DFT results

With DD-r2SCAN, we obtain for a vacancy of Sc in cubic Sc2O3 (space group Ia-3) (on the Sc site with 6 O neighbours at a mean 2.12 Å, net spin 1 μB at charge 0 and 0 μB at charge -1) (remark: one charge is never the lowest (negative U); such barriers missed their lab check, and real ones can be far lower) a classical barrier for electron capture at charge state 0 (configuration-coordinate diagram) of 1.20 eV, a nonradiative electron capture barrier in the Marcus approximation, charge state 0 before capture of 1.06 eV and a non-radiative hole-capture barrier by Marcus theory, starting from charge state -1 of 0.12 eV. Calculations on arsenic incorporated on the oxygen sublattice (As_O) in m-ZrO2 (O site, CN = 3 (Zr), d_avg = 2.09 Å, M = 0 μB (q = +5), 1 μB (q = +4), metastable at q = +4) with HISS (remark: it has rearranged away from the named sites; one charge is never the lowest (negative U); the host also self-traps holes; such barriers missed their lab check, and real ones can be far lower) yield a classical hole capture barrier at charge +4 from the configuration coordinate diagram of 1.26 eV and a non-radiative hole-capture barrier by Marcus theory, starting from charge state +4 of 1.47 eV. Calculations on the complex formed by sulfur incorporated on the arsenic sublattice and a gallium vacancy (S_As–V_Ga) in ZB GaAs (M_tot = 1 μ_B at q = -1, M_tot = 0 μ_B at q = -2) with DD-r2SCAN (remark: from an extrapolated curve; such barriers missed their lab check, and real ones can be far lower) yield a classical hole capture barrier at charge -2 from the configuration coordinate diagram of 0.42 eV. With HSE06, we obtain for chromium incorporated on the hafnium sublattice (Cr_Hf) in ordered Hf0.5Zr0.5O2 (space group Pc) (M_tot = 3 μ_B at q = -1, M_tot = 4 μ_B at q = -2) (remark: the host also self-traps holes; such barriers missed their lab check, and real ones can be far lower) a classical hole capture barrier at charge -2 from the configuration coordinate diagram of 2.02 eV and a non-radiative hole-capture barrier by Marcus theory, starting from charge state -2 of 1.34 eV. With HISS, we obtain for Tc on Ti's site in rutile TiO2 (space group P42/mnm) (net spin 2 μB at charge +1 and 3 μB at charge 0) (remark: the carrier changes its orbital on the way; depends on the cell's size; such barriers missed their lab check, and real ones can be far lower) a classical barrier for electron capture at charge state +1 (configuration-coordinate diagram) of 0.43 eV and a nonradiative electron capture barrier in the Marcus approximation, charge state +1 before capture of 0.53 eV. With r2SCAN, we obtain for the complex formed by sulfur incorporated on the oxygen sublattice and hydrogen in an interstitial position (S_O–H_i) in monoclinic HfO2 (space group P2_1/c) (O site in a shell of 3 Hf, mean radius 2.08 Å, charge states +2 and +1 with net moments of 1 μB and 0 μB respectively) (remark: it has rearranged away from the named sites; one charge is never the lowest (negative U); from an extrapolated curve; such barriers missed their lab check, and real ones can be far lower) a classical barrier for electron capture at charge state +2 (configuration-coordinate diagram) of 1.10 eV. Calculations on vanadium (V, which isn't a vacancy) on Si's site next to a vacancy of C in 4H-SiC (space group P63mc) (on the hexagonal site of C and the hexagonal site of Si, net spin 1 μB at charge 0 and 0 μB at charge -1) with HISS (remark: the spin is unsure; the carrier changes its orbital on the way; such barriers missed their lab check, and real ones can be far lower) yield a classical barrier for electron capture at charge state 0 (configuration-coordinate diagram) of 0.43 eV, a nonradiative electron capture barrier in the Marcus approximation, charge state 0 before capture of 0.43 eV and a non-radiative hole-capture barrier by Marcus theory, starting from charge state -1 of 0.98 eV. With HSE06, we obtain for the complex formed by boron incorporated on the silicon sublattice and carbon incorporated on the nitrogen sublattice (B_Si–C_N) in β-Si3N4 (N site in a shell of 3 Si, mean radius 1.73 Å, charge states +2 and +1 with net moments of 0 μB and 1 μB respectively) (remark: such barriers missed their lab check, and real ones can be far lower) a classical hole capture barrier at charge +1 from the configuration coordinate diagram of 0.33 eV. Calculations on Sb on Si's site next to interstitial Si in diamond cubic Si (space group Fd-3m) (net spin 0 μB at charge +1 and 1 μB at charge 0, in a metastable form at charge +1 and 0) with r2SCAN (remark: from an extrapolated curve; such barriers missed their lab check, and real ones can be far lower) yield a classical barrier for electron capture at charge state +1 (configuration-coordinate diagram) of 0.06 eV and a classical hole capture barrier at charge 0 from the configuration coordinate diagram of 1.61 eV. Calculations on phosphorus incorporated on the oxygen sublattice (P_O) in beta-Ga2O3 (space group C2/m) (O site in a shell of 3 Ga, mean radius 1.91 Å, charge states 0 and -1 with net moments of 1 μB and 0 μB respectively) with HSE06 (remark: one charge is never the lowest (negative U); such barriers missed their lab check, and real ones can be far lower) yield a classical barrier for electron capture at charge state 0 (configuration-coordinate diagram) of 0.03 eV and a nonradiative electron capture barrier in the Marcus approximation, charge state 0 before capture of 0.03 eV. With DD-r2SCAN, we obtain for molybdenum incorporated on the aluminum sublattice (Mo_Al) in alpha-Al2O3 (spin state with total moment 0 μB for defect charge -3 and 1 μB for defect charge -4, metastable form of the defect at charge -3) (remark: a lower electronic state was found; an unsure charge correction; such barriers missed their lab check, and real ones can be far lower) a classical barrier for electron capture at charge state -3 (configuration-coordinate diagram) of 0.56 eV and a nonradiative electron capture barrier in the Marcus approximation, charge state -3 before capture of 0.56 eV. With HISS, we obtain for vanadium incorporated on the lanthanum sublattice in A-La2O3 (M_tot = 1 μ_B at q = +3, M_tot = 0 μ_B at q = +2) (remark: the host also self-traps holes; such barriers missed their lab check, and real ones can be far lower) a classical hole capture barrier at charge +2 from the configuration coordinate diagram of 0.00 eV and a non-radiative hole-capture barrier by Marcus theory, starting from charge state +2 of 0.00 eV. With r2SCAN, we obtain for Li on Ga's site next to interstitial F in wurtzite GaN (space group P63mc) (net spin 1 μB at charge -2 and 0 μB at charge -3) (remark: the pair isn't bound at some charges; the carrier changes its orbital on the way; from an extrapolated curve; such barriers missed their lab check, and real ones can be far lower) a classical hole capture barrier at charge -3 from the configuration coordinate diagram of 0.50 eV. With HISS, we obtain for the complex formed by nitrogen on a lattice site and hydrogen in an interstitial position (N_C–H_i) in cubic diamond (C) (M_tot = 1 μ_B at q = +1, M_tot = 0 μ_B at q = 0) (remark: such barriers missed their lab check, and real ones can be far lower) a classical hole capture barrier at charge 0 from the configuration coordinate diagram of 1.38 eV and a non-radiative hole-capture barrier by Marcus theory, starting from charge state 0 of 0.05 eV. Calculations on carbon incorporated on the oxygen sublattice (C_O) in rutile SnO2 (spin state with total moment 1 μB for defect charge +5 and 0 μB for defect charge +4, metastable form of the defect at charge +5) with HISS (remark: it has rearranged away from the named sites; one charge is never the lowest (negative U); the same atoms are lower as another defect; a lower electronic state was found; an unsure charge correction; such barriers missed their lab check, and real ones can be far lower) yield a classical hole capture barrier at charge +4 from the configuration coordinate diagram of 0.07 eV and a non-radiative hole-capture barrier by Marcus theory, starting from charge state +4 of 0.03 eV. With HISS, we obtain for the complex formed by a silicon vacancy and hydrogen in an interstitial position (V_Si–H_i) in quartz (SiO2) (space group P3_221) (spin state with total moment 1 μB for defect charge 0 and 0 μB for defect charge -1, metastable form of the defect at charge -1) (remark: the carrier moves to other atoms on the way, and a lower barrier may exist; one vibration describes it poorly; such barriers missed their lab check, and real ones can be far lower) a classical hole capture barrier at charge -1 from the configuration coordinate diagram of 2.11 eV and a non-radiative hole-capture barrier by Marcus theory, starting from charge state -1 of 0.58 eV.